Computed values

[DFT (PBEsol)] orthorhombic Sr2Sn2Bi intermetallic [Cmmm], (110) facet, film thickness 8.7 Å: D(E) averaged from about 0.2 eV below to about 0.2 eV above EF = 0.635 states/eV per atom
[HSE12] hexagonal CaYPt4In2 intermetallic [P-6m2]: D(E) averaged from about 0.2 eV below to about 0.2 eV above EF = 0.349 states/eV per atom
[DFT (PBEsol)] monoclinic potassium silver indium chloride KAgInCl6 [C2], (100) facet, film thickness 10.4 Å: D(E) averaged from about 0.2 eV below to about 0.2 eV above EF = 0.556 states/eV per atom
[rev-vdW-DF2] tetragonal CaPd2In7 intermetallic [I4/mmm], (100) facet, film thickness 9.2 Å (remark: doubtful): D(E) averaged from about 0.2 eV below to about 0.2 eV above EF = 0.619 states/eV per atom
[SCAN+rVV10] tetragonal TiNbV intermetallic [P4/nmm], (110) facet, film thickness 4.5 Å: D(E) averaged from about 0.2 eV below to about 0.2 eV above EF = 1.562 states/eV per atom
[DFT (PBEsol)] tetragonal barium iridium arsenide BaIr2As2 [I4/mmm], (101) facet, film thickness 15.4 Å: D(E) averaged from about 0.2 eV below to about 0.2 eV above EF = 0.413 states/eV per atom
[DFT (PBEsol)] Ta5Mo [P-3m1], (10-10) surface, 12.0 Å film: D(E) averaged from about 0.2 eV below to about 0.2 eV above EF = 1.267 states/eV per atom
[optPBE-vdW] rhombohedral CoAuSn6 intermetallic [R-3], (11-20) facet, film thickness 12.6 Å: D(E) averaged from about 0.2 eV below to about 0.2 eV above EF = 0.524 states/eV per atom